In₂GaAlP₃Bi in Cm, #8 was studied in PBE0, where its calculated Eg (direct) equals 1.084 eV.

AuIn₄AlTe₈ in P4̄2m, #111 was studied in PBEsol, where its bulk modulus B0 equals 28 GPa.

Within SevenNet-0 (machine-learned potential), AgAsO₂ in P2₁/m, #11 is found to have an enthalpy of formation of -0.73 eV/atom.

Within optPBE-vdW, MgScCuZn in F-43m (remark: without LO-TO splitting) is found to have an ω_max(Γ) of 249 cm-1.